DFT results

Within GGA-PBEsol, rubidium barium oxide (Rb2BaO2) (space group C2/m, no. 12) is found to have an a of 6.884 Å, a b of 3.977 Å and a c-axis lattice parameter of 10.29 Å.

intermetallic LaZr8 (space group I4/mmm, no. 139) was studied in r²SCAN, where its a equals 9.828 Å, its c-axis lattice parameter equals 4.532 Å, its density equals 6.591 g cm⁻³, its average nearest-neighbor distance ⟨dNN⟩ equals 3.175 Å and its closest atom–atom distance equals 3.123 Å.

Substitutional Se on the Te site (site 5 of 7) in magnesium cadmium mercury telluride (Mg2CdHg4Te7) (space group Cm, no. 8) (substitution level 1/21) was studied in r²SCAN, where its a equals 7.999 Å, its b equals 4.618 Å, its c-axis lattice parameter equals 26.39 Å, its mean dopant–neighbour distance over the 4 closest atoms equals 2.693 Å and its relative change in volume per atom equals -0.931 %.

Sn substituting for Al (11-fold site) in Fe5Al8 (space group I-43m) (1 in 16) was studied in r²SCAN, where its a equals 8.854 Å, its mean dopant–neighbour distance over the 11 closest atoms equals 2.739 Å and its relative change in volume per atom equals 2.688 %.

Within r²SCAN, intermetallic Sc2Pd2Ga (space group Immm, no. 71) is found to have an a of 4.289 Å, a b of 5.473 Å, a c-axis lattice parameter of 7.702 Å, a density of 6.842 g cm⁻³, an average nearest-neighbor distance ⟨dNN⟩ of 2.636 Å and a closest atom–atom distance of 2.580 Å.

Substitutional S on the Te site in niobium telluride (Nb3Te) (space group Pm-3n, no. 223) (substitution level 1/16) was studied in r²SCAN, where its a equals 5.257 Å, its mean dopant–neighbour distance over the 12 closest atoms equals 2.882 Å and its relative change in volume per atom equals -0.611 %.

Within r²SCAN, intermetallic V3W (space group P4/mmm, no. 123) is found to have an a of 4.283 Å and a c-axis lattice parameter of 3.031 Å.

Substitutional Cu on the Ag site (site 2 of 2) in lanthanum silver fluoride (LaAg5F8) (space group I-4m2, no. 119) (substitution level 1/10) was studied in r²SCAN, where its a equals 7.689 Å, its c-axis lattice parameter equals 7.169 Å, its mean dopant–neighbour distance over the 4 closest atoms equals 2.088 Å and its relative change in volume per atom equals -0.964 %.

Within r²SCAN, substitutional Ge on the B site in Al1 As4 B1 In2 (space group Amm2, no. 38) (substitution level 1/4) is found to have an a of 4.069 Å, a b of 8.046 Å, a c-axis lattice parameter of 11.58 Å, a mean dopant–neighbour distance over the 4 closest atoms of 2.608 Å and a relative change in volume per atom of 3.017 %.

Within r²SCAN, substitutional Si on the Al site (site 4 of 4) in Al3 As1 P2 (space group P-4m2, no. 115) (substitution level 1/24) is found to have an a of 3.917 Å, a c-axis lattice parameter of 16.57 Å, a mean dopant–neighbour distance over the 4 closest atoms of 2.388 Å and a relative change in volume per atom of -0.545 %.

Within r²SCAN, substitutional Si on the Ga site in yttrium gallium telluride (Y2GaTe) (space group C2/c, no. 15) (substitution level 1/10) is found to have an a of 4.354 Å, a b of 23.32 Å, a c-axis lattice parameter of 4.161 Å, a mean dopant–neighbour distance over the 9 closest atoms of 2.977 Å and a relative change in volume per atom of -0.427 %.

Substitutional Si on the O site (next to 1 Sn) in Ruddlesden-Popper barium orthostannate (space group I4/mmm, no. 139) (substitution level 1/20) was studied in HSE, where its a equals 4.203 Å, its c-axis lattice parameter equals 13.58 Å, its mean separation between the doped site and its nearest neighbour (NN) equals 2.489 Å and its relative change in volume per atom equals 4.930 %.

intermetallic Co2Ag2Cu3 (space group Cm, no. 8) was studied in GGA-PBEsol, where its a equals 8.570 Å, its b equals 2.636 Å and its c-axis lattice parameter equals 7.890 Å.

Within r2SCAN+D3(BJ), ordered Hf0.5Ti0.5Br3 (space group P-31m, no. 162) is found to have an a of 6.672 Å and a c-axis lattice parameter of 6.158 Å.

Pd substituting for Si in Y5Si3 (space group P63/mcm) (1 in 12) was studied in r²SCAN, where its a equals 8.448 Å, its c-axis lattice parameter equals 6.399 Å, its mean dopant–neighbour distance over the 11 closest atoms equals 3.207 Å and its relative change in volume per atom equals 0.136 %.

Within r²SCAN, substitutional Sn on the Zn site in intermetallic Y2ZnAl (space group Amm2, no. 38) (substitution level 1/6) is found to have an a of 4.368 Å, a b of 3.934 Å, a c-axis lattice parameter of 11.43 Å, a mean dopant–neighbour distance over the 2 closest atoms of 2.797 Å and a relative change in volume per atom of 1.739 %.

Within r²SCAN, substitutional Fe on the Ni site in nickel cobalt sulfide (space group I41/amd, no. 141) (substitution level 1/4) is found to have an a of 6.574 Å, a c-axis lattice parameter of 9.280 Å, a mean dopant–neighbour distance over the 4 closest atoms of 2.120 Å and a relative change in volume per atom of -0.093 %.

Substitutional As on the P site (site 1 of 2) in strontium aluminum phosphide (Sr3Al2P4) (space group C2/c, no. 15) (substitution level 1/16) was studied in r²SCAN, where its a equals 13.23 Å, its b equals 10.20 Å, its c-axis lattice parameter equals 6.686 Å, its mean dopant–neighbour distance over the 2 closest atoms equals 2.512 Å and its relative change in volume per atom equals 0.488 %.

Within HSE, ordered In0.8Ga0.2P (space group I-4, no. 82) is found to have an a of 9.185 Å and a c-axis lattice parameter of 5.815 Å.

Within r²SCAN, a substitutional Cd impurity (site 1 of 2) in zinc (space group R-3m, no. 166) (Cd doping level: 8.33%) (remark: doubtful: the k-mesh, or the interpolation on it, may be too coarse) is found to have an a of 2.614 Å, a c-axis lattice parameter of 23.53 Å, a mean dopant–neighbour distance over the 12 closest atoms of 2.851 Å and a relative change in volume per atom of 8.933 %.

Within r²SCAN, Pd substituting for Pt in Zr2PtNi2 (space group P4/mbm) (1 in 6) is found to have an a of 6.937 Å, a c-axis lattice parameter of 3.273 Å, a mean dopant–neighbour distance over the 14 closest atoms of 2.994 Å and a relative change in volume per atom of 0.167 %.

Substitutional La on the Sc site (site 1 of 2) in scandium indium tin carbide (Sc4InSnC2) (space group P-6m2, no. 187) (substitution level 1/16) was studied in r²SCAN, where its a equals 3.403 Å, its c-axis lattice parameter equals 15.16 Å, its mean dopant–neighbour distance over the 3 closest atoms equals 2.550 Å and its relative change in volume per atom equals 3.430 %.

Substitutional Se on the S site (site 2 of 2) in Ag2 S3 Sn1 Te1 Zn1 (space group P1, no. 1) (substitution level 1/15) was studied in r²SCAN, where its a equals 5.666 Å, its b equals 5.674 Å, its c-axis lattice parameter equals 7.368 Å, its mean dopant–neighbour distance over the 4 closest atoms equals 2.593 Å and its relative change in volume per atom equals 0.686 %.

intermetallic Mg6ZnIn2 (space group P-62m, no. 189) was studied in r²SCAN, where its a equals 8.099 Å and its c-axis lattice parameter equals 3.397 Å.